Crystal	Symmetry	Functional	Remark	Formation energy [eV per atom]
Hf2W2C3Si	P63/mmc	LAK	doubtful: it includes the strain energy of another functional's geometry	-0.3
Co-Zn-Ga compound Co4ZnGa3	#166	r2SCAN	-	-0.1
zirconium iridium boride Zr2Ir6B	#225	LAK	doubtful: it includes the strain energy of another functional's geometry	-0.9
ordered Cu2Sn0.5Ge0.5Te3	#8	LDA	-	0.1
Mn2FeCo	R3m	r2SCAN	doubtful	0.1
ordered In0.8Ga0.2P0.6As0.4	#44	r2SCAN	-	-0.4
V-W-Cr compound V3WCr	#12	PET-OMat-S (machine-learned potential)	-	0.0
Rh-Ni compound RhNi3	#59	PET-OMat-S (machine-learned potential)	-	0.0
Sc3NO3	#11	r2SCAN+D3(BJ)-ATM	-	-3.4
SrMn2SiGe	#63	PBEsol	doubtful: it relaxed to a cell whose proportions differ from the given one's by over 8%	-0.3
WReSe4	Pmmn	PET-OMat-S (machine-learned potential)	doubtful: it includes the strain energy of another functional's geometry	-0.3
Mg2Y3Au2AgIn	#38	HSE06	doubtful: it includes the strain energy of another functional's geometry	-0.7